Calculated properties

r2SCAN+rVV10 gives InSbSe in Cm, #8 (at a temperature of 600 K) a median heat-carrier speed in the most thermally conductive direction of 1.3 km s⁻¹ and a median relaxation time τ of the heat carriers in the direction of maximum thermal conductivity of 10 ps.

r2SCAN+rVV10 predicts that lanthanum fluoride selenide in Pnma, #62 (at a temperature of 300 K) has a median heat-carrier speed in the most thermally conductive direction of 1.8 km s⁻¹ and a median relaxation time τ of the heat carriers in the direction of maximum thermal conductivity of 9.0 ps.

r2SCAN+U predicts that nickel platinum oxide (NiPt₂O₆) in P3̄1m, #162 (at a temperature of 600 K) has a median speed of heat-carrying phonons along the lowest-κ direction of 1.5 km s⁻¹ and a median lifetime of the phonons responsible for heat conduction along the hardest heat-flow direction of 9.5 ps.

r2SCAN+rVV10 predicts that YH₂Br in P3̄m1, #164 (at a temperature of 300 K) has a median speed of heat-carrying phonons along the lowest-κ direction of 2.3 km s⁻¹ and a median lifetime of the phonons responsible for heat conduction along the hardest heat-flow direction of 83 ps.

r2SCAN+U gives γ-manganese dioxide in C2/m, #12 (at a temperature of 600 K) a median heat-carrier speed in the most thermally conductive direction of 3.9 km s⁻¹ and a median relaxation time τ of the heat carriers in the direction of maximum thermal conductivity of 5.2 ps.

r2SCAN+rVV10 predicts that As₂TeSe₆ in C2/m, #12 (at a temperature of 300 K) has a median heat-carrier speed in the most thermally conductive direction of 1.6 km s⁻¹ and a median relaxation time τ of the heat carriers in the direction of maximum thermal conductivity of 8.9 ps.

r2SCAN+rVV10 predicts that Ba₂ZrTe₂S₂ in I4/mmm, #139 (at a temperature of 300 K) has a median speed of heat-carrying phonons along the lowest-κ direction of 1.7 km s⁻¹ and a median lifetime of the phonons responsible for heat conduction along the hardest heat-flow direction of 16 ps.

r2SCAN+rVV10 predicts that vanadium(V) oxide in C2/m, #12 (at a temperature of 300 K) has a median heat-carrier speed in the most thermally conductive direction of 3.2 km s⁻¹ and a median relaxation time τ of the heat carriers in the direction of maximum thermal conductivity of 5.5 ps.